Calculated properties

We ran HISS + transition-state theory with a kT/h prefactor on an unsaturated bond on a Ga atom bonded to three N atoms, close to the interface of SiO₂ on the polar faces of GaN (0.7 Å into the GaN from interface 1, the Ga face, (0001), of GaN against SiO2, total charge 0, reaction: among the atoms of Ga-F + H2O, a step that breaks Ga-O, Ga-F and O-H and forms Ga-O, Ga-O and F-H) (remark: one path at one site in one model; a more direct path may be much lower; an end point may not be fully relaxed; may include a change elsewhere in the stack; not checked against measurements) and found that its order of magnitude, log10(k/s⁻¹), of the forward rate with zero-point vibrational energy correction at 125 °C is -6.7 and its order of magnitude, log10(k/s⁻¹), of the forward rate with zero-point vibrational energy correction at 400 °C is 1.6.
We ran r²SCAN+rVV10 on r²SCAN geometries on Ca interstitial in hydrogenated amorphous silicon (a-Si:H, 10 at.% H) (q = 0, average of the lowest-energy sites of the cells) (remark: not checked against measurements; a learned potential made the glass; the glass settled further in some cells) and found that its solution energy referenced to bulk Ca is -1.83 eV and its dissolution energy with respect to a free Ca atom is -4.06 eV.
When a nearest-neighbor Sc_Si–V_Si pair in 4H-SiC (Si_k–Si_k site pair, M(q = -1) = 2 μ_B, M(q = -2) = 3 μ_B, with the q = -2 state metastable) is calculated with r²SCAN (remark: the same atoms are lower as another defect; the spin is unsure; the pair isn't bound at some charges), the total mass-weighted distortion ΔQ (-1/-2) is 3.69 amu^½ Å and the largest atomic displacement between the -1 and -2 charge states is 0.64 Å.
We ran rev-vdW-DF2 on an adatom of H on free-standing monolayer ZrNCl (β) and found that its stable defect charge q (EF = midgap) is 1 e.
We ran HSE06 on r²SCAN geometries on Al-site-doped AlAs (F-43m) with 3.4×10²⁰ Si atoms per cm³ (1.56% of that sublattice) (periodic dopants in the neutral charge state, lattice vectors of the r2SCAN-relaxed undoped host, spin-orbit effects omitted) (remark: not checked against measurements) and found that its Fermi level position above the conduction band edge of the undoped host in the rigid-band approximation (RBA) at the same electron count is 0.224 eV and its DOS(EF) of the pristine host under equivalent rigid-band electron doping is 2.5e+21 per eV per cm³.
When the surface reaction CH₃C(O)CHCHCHCH* + O* ⟶ CH₂C(O)CHCHCHCH* + OH* on the Pt(111) slab is calculated with RPBE//rev-vdW-DF2 (remark: not checked against measurements), the ΔrE for separately adsorbed species is 0.05 eV.
We ran r²SCAN+rVV10 on the band of the symmetric Si-Cl stretch of Cl bonded to Si (mixed with the Hf-O stretch of O bonded to Hf and Si; Si-Si stretch of Si bonded to three Cl and Si; the higher in wavenumber of 2 such; one mode per cell) at the reacting site after the step O-H* + Si2Cl6 → O-Si(SiCl3)Cl2* + HCl (SiCl3 = trichlorosilyl) on hydroxylated m-HfO₂(-111) (2.3 terminal OH and 2.3 μ-OH per nm²) (cell area 1.3 nm²) (remark: such values missed their lab check in r2SCAN+rVV10; the product may have lower forms) and found that its wave number (harmonic) is 529 1/cm and its harmonic wavenumber ν̃ of the deuterated analogue (D instead of H) is 531 1/cm.
When a near-interface Si dangling bond (back bonds to two Si, one O) with S added, HfO₂/SiO₂ on Si(001) (top interface SiO₂/Si(001), no. 1, 0.6 Å on the Si side) is calculated with r²SCAN (remark: one site in one model; shallow levels aren't counted; a lower structure may be missing; the passivant also bonds to other atoms; its rebonding leaves an atom further out short of a bond), the thermodynamically stable charge state with the Fermi level at the Si valence band maximum is 0.00 e and the defect charge state with the Fermi level at the Si conduction band edge is -1 e.
We ran binary-encounter-Bethe (BEB) theory on G0W0 levels//ωB97X-D3(BJ) on gaseous GaBr3(NHMe2) (name: tribromo(dimethylamine)gallium) (remark: not checked against measurements) and found that its total electron impact ionisation cross-section at 100 eV is 22.8 Å², its total electron impact ionisation cross-section at 200 eV is 17.7 Å², its total electron impact ionisation cross-section at 500 eV is 10.4 Å² and its total electron impact ionisation cross-section at 1000 eV is 6.33 Å².
We ran r²SCAN on an O atom (bonded to 2 In and 2 Ga; 3.01 Å from the defect) at an O vacancy holding two H (charge +2; as one H on metal and a hydroxyl; the missing O was bonded to 2 In and 1 Ga; nearest metals Ga at 1.7 Å, In at 2.3 Å, In at 2.9 Å, In at 3.3 Å and Zn at 3.4 Å) in a-In–Ga–Zn–O with cation ratio In:Ga:Zn = 3:1:1 (remark: such values missed their lab check; a learned potential made the glass; includes a lasting rearrangement of the glass) and found that its C_Q (e²qQ/h) of ¹⁷O is 4.60 MHz and its ηQ is 0.35.
We ran r²SCAN+rVV10 on a C atom (in CH3; bonded to 3 H, and to O of the surface) of reacted GaMe3 (split into C2H6Ga (on O) and CH3O (with O from the slab, with no bond to the surface)) on Cu₂O(111) (clean surface) (adsorbate coverage of 0.81 per nm²) (remark: another termination may be more stable; the surface is metastable, as it has a lower form; includes a rearrangement of the slab; other products may be lower) and found that its C-H bond distance is 1.09 Å, its distance from adsorbate C to the bonded surface O atom is 1.43 Å and its vertical distance above the highest heavy atom of the adsorbate-free surface is 2.1 Å.
When the recoil ejection of WO from the surface of clean W(110) surface after addition of 3.5 O/nm² (kick along the outward normal to the group WO as a whole with ligands that it shared with its neighbours, which has 10 W-W and 2 O-W bonds to the surface and whose W lies 1.15 Å below the highest atom, 0.85 nm² cell at 0 K) is calculated with r²SCAN, the mean length of its W-W bonds to the surface before the kick is 2.91 Å, the mean O-W bond length between it and the substrate before the kick is 2.07 Å, the W-O bond length within the group before the kick is 2.06 Å, the sum of Bader charges over the group's atoms prior to recoil is -0.79 e, the initial Bader charge of the W recoil atom is 0.29 e and the pre-recoil average Bader net charge of the tungsten atoms bonded to it is 0.13 e.
We ran ωB97M-V//r²SCAN+rVV10 on the reaction SiH4(g) → SiH3* + H* (dissociative adsorption; SiH3 goes to the As atom and H to the In atom) at two bonded surface atoms (bare In and bare As) on adsorbate-free InAs(110) (1.57 nm² surface cell) (remark: not checked against measurements) and found that its E_ads before reaction (negative = bound) is -0.38 eV, its reaction energy with the separated reactants as the zero of energy, to the product is 0.67 eV and its energy of the product at the best site found, relative to the separated reactants is -0.52 eV.
When a Ga atom (bonded to 4 O; 2.85 Å from the defect) at interstitial H (charge -1; as a hydroxyl; nearest metals In at 2.6 Å, Ga at 2.6 Å, In at 2.6 Å, In at 2.6 Å and Ga at 2.9 Å) in a-In–Ga–Zn–O with cation ratio In:Ga:Zn = 3:2:1 is calculated with r²SCAN (remark: such values missed their lab check; a learned potential made the glass; it may ionize in a larger cell; metals trap two of the electrons, and in HSE06 such forms are almost never as stable as charge +1; the sign means little, as η is near 1), the quadrupole interaction constant C_Q of the ⁷¹Ga nucleus is 18.7 MHz and the ηQ is 0.91.
We ran HSE06 on r²SCAN geometries on a Ga atom (bonded to 4 O; 3.74 Å from the defect) at interstitial H (charge -1; as H on metal; nearest metals Zn at 1.7 Å, Zn at 1.7 Å, Zn at 2.6 Å, Ga at 2.7 Å and Zn at 2.7 Å) in amorphous Ga-Zn oxide (Ga:Zn = 1:2) (remark: such values missed their lab check; a learned potential made the glass; usually not the lowest form at this charge) and found that its quadrupole interaction constant C_Q of the ⁷¹Ga nucleus is -7.6 MHz.
We ran HSE06 ΔSCF on r²SCAN geometries on an O atom (neighbours Zn at 1.88 Å (which has 3 O), Ga at 1.94 Å (4 O), Zn at 2.04 Å (4 O), Zn at 2.22 Å (4 O); 2.75 Å from the defect) at an O vacancy (charge +2; the missing O was bonded to 4 Zn; nearest metals Zn at 2.1 Å, Zn at 2.6 Å, Zn at 2.8 Å, Zn at 2.9 Å and Ga at 3.5 Å) in a-In–Ga–Zn–O with cation ratio In:Ga:Zn = 1:3:6 (remark: not checked against measurements; a learned potential made the glass; without the cell's charged background, about 0.2 eV higher per unit of positive charge) and found that its O 1s XPS binding energy shift vs. the mean over O atoms in the defect-free film is 0.98 eV.